Computed values

clean silicon (001) surface with a 2×1 reconstruction, reaction InCl3(g) → InCl2* + Cl* (dissociative adsorption; the two halves go to neighbouring atoms of two dimers in one row) at whichever two nearby dimer atoms give the lowest path (bare Si and bare Si), 2.36 nm² cell
functional: rev-vdW-DF2//r2SCAN+rVV10
remark: r2SCAN+rVV10 missed its lab check on barriers; a barrierless path may exist; a higher saddle may lie on the way; a lower path may exist; a state with two lone dangling bonds may have a lower, spin-polarized form; its electronic state is in doubt; other bonds change too; the saddle covers only a later part of the step; the saddle covers only part of the step; the saddle may be that of another motion
Ea,rev: -0.07 eV

otherwise adsorbate-free GaN(11-20) surface, reaction NH3(g) + H* → NH2* + H2(g) (exchange with a surface group; the molecule's H atom bonds to the surface group's H atom, and the rest of the molecule stays on the surface) at a surface Ga atom, 1.14 nm² cell
functional: RPBE//r2SCAN+rVV10
remark: not checked against measurements; a higher saddle may lie on the way; the barrier may be largely the molecule's release from another site; the saddle covers only a later part of the step; the saddle covers only part of the step
barrier for the back reaction of the adsorbed products: 0.06 eV

amorphous SiO2 with 4.1 OH groups per square nanometer, reaction O-H* + SiMe3(NMe2) → O-SiMe3* + HNMe2 (first ligand exchange), 1.45 nm² cell
functional: ωB97M-V//r2SCAN+rVV10 with a CCSD(T) cluster correction
remark: r2SCAN+rVV10 missed its lab check on barriers; a barrierless path may exist; a higher saddle may lie on the way; one patch of a glass that a learned potential made; the saddle covers only a later part of the step; the saddle covers only part of the step
barrier for the back reaction of the adsorbed products: 0.88 eV

clean Ge(001)-2×1, reaction InCl3(g) → InCl2* + Cl* (dissociative adsorption; the two halves go to neighbouring atoms of two dimers in one row) at whichever two nearby dimer atoms give the lowest path (bare Ge and bare Ge), 2.56 nm² cell
functional: HSE06-D3(BJ)//r2SCAN+rVV10
remark: r2SCAN+rVV10 missed its lab check on barriers; a lower path may exist; a state with two lone dangling bonds may have a lower, spin-polarized form; other bonds change too; the saddle may be that of another motion
Ea,rev: 0.50 eV

a-Si3N4 surface at coverages of 4.3 nm⁻² for NH2 and 4.3 nm⁻² for NH, etch step (*N)3SiF + HCl(g) → (*N)2SiClF + *NH (HCl breaking the Si-N back bond), at the Si that starts bonded to F at 1.61, N at 1.74, N at 1.74 and N at 1.75 Å, whose 1.74 Å bond breaks, 1.16 nm² cell
functional: HSE06-D3(BJ)//r2SCAN+rVV10 with a ωB97M-V cluster correction
remark: r2SCAN+rVV10 missed its lab check on barriers; a higher saddle may lie on the way; its edge-sharing tetrahedra may be unusually reactive; one patch of a glass that a learned potential made; one site of one small amorphous model; the saddle covers only a later part of the step; the saddle covers only part of the step; the surface is metastable, as it has a lower form
Ea,rev: 1.81 eV